Simulation summary

1. BaPdSb (P63/mmc): r2SCAN meta-GGA total magnetic moment per atom 0.00 μ_B/atom
2. Ba$_{2}$CaCrO$_{6}$ (Fm$\bar{3}$m, no. 225): r2SCAN meta-GGA total magnetic moment per atom 0.00 μ_B/atom
3. GaTh(111) slab (Cmcm, no. 63): GGA-PBE surface energy γ 1.12 J/m2
4. cubic barium stannate(211) slab (Pm$\bar{3}$m, no. 221): r2SCAN+rVV10 surface energy γ 1.64 J/m2
5. NiDyGe2(110) surface (#63), spin-unpolarized: r2SCAN meta-GGA surface energy γ 1.20 J/m2
6. BCLaNi(111) slab (P4/nmm, no. 129), no spin: r2SCAN meta-GGA surface energy γ 1.08 J/m2
7. LiGe2N3 (Cmc21): r2SCAN meta-GGA D$_{calc}$ 4.86 g cm⁻³, cohesive energy E$_{c}$ 4.40 eV atom⁻¹
8. AlPO$_{4}$-LAU at T = 270 K and p = 1 bar, Kr alone: VASP (PBE-D3) barrier for diffusion through the framework 5.78 RT, log10 K$_{H}$ (K$_{H}$ in mmol/g/bar) 1.36
9. O-bridged dimer structure H$_{2}$N-Si-O-Si-SH: GGA-PBE energy cost of strain and steric crowding 0.10 eV per dimer
10. BrF$_{4}$LaRb$_{2}$ (P4/mmm, no. 123): r2SCAN+D3 D$_{calc}$ 4.44 g cm⁻³, energy relative to competing phases 8 meV atom⁻¹
11. Nb$_{3}$P$_{4}$S$_{3}$ (Im$\bar{3}$m, no. 229): r2SCAN meta-GGA total magnetic moment per atom 0.00 μ_B/atom
12. F$_{6}$TiTl$_{2}$ (P$\bar{3}$m1, no. 164): DD-r2SCANH with spin-orbit coupling DD-r²SCANH E$_{g}$(min. direct) − E$_{g}$(fundamental) 0.12 eV
13. InLa$_{3}$ (Fm$\bar{3}$m, no. 225): GGA-PBE total magnetic moment per atom 0.00 μ_B/atom
14. Cd$_{3}$Cl$_{2}$F$_{8}$Pb$_{2}$ (I4/mmm, no. 139): r2SCAN+rVV10 total magnetic moment per atom 0.00 μ_B/atom
15. Cs$_{2}$Pb$_{7}$Pd$_{6}$Tl$_{3}$ (Pm, no. 6): r2SCAN+rVV10 ΔH$_{f}$ -0.23 eV atom⁻¹
16. WB$_{3}$ (tungsten triboride) (C2/m, no. 12), (100)-oriented surface: r2SCAN meta-GGA surface energy γ 1.84 J/m2
17. Ca2PtGaC6 (P-6m2): r2SCAN meta-GGA average volume per atom 13.8 A^3/atom
18. BaS$_{6}$Ti$_{3}$ (P$\bar{3}$1m, no. 162): GGA-PBE total magnetic moment per atom 0.00 μ_B/atom
19. CaCN$_{2}$ (calcium cyanamide) (Pnma, no. 62): r2SCAN meta-GGA calculated E$_{g}$^dir 4.60 eV
20. Cl$_{3}$Hg$_{3}$P (P$\bar{3}$m1, no. 164): r2SCAN+rVV10 total magnetic moment per atom 0.00 μ_B/atom
21. ScOBr (scandium oxybromide) (Pmmn, no. 59): HSE06+D3 total magnetic moment per atom 0.00 μ_B/atom
22. beryllium-doped BAs with a dopant concentration of 10^19 cm⁻³, grown at 900 °C and anion share 0.7: our DFT code (r2SCAN) common logarithm of the number of holes per cubic centimeter 19.00, acceptor transition level relative to the VBM 0.0464 eV, supersaturation Δμ -0.247 eV
23. cubic Laves phase LaOs$_{2}$: GGA-PBE D$_{calc}$ 14.80 g cm⁻³, energy relative to competing phases 62 meV atom⁻¹, cohesive energy E$_{c}$ 7.03 eV atom⁻¹, electronic density of states at the Fermi level N(E$_{F}$) 1.22 per eV per atom
24. LuAu2 (I4/mmm), (001) surface: r2SCAN+rVV10 vacuum work function 4.80 eV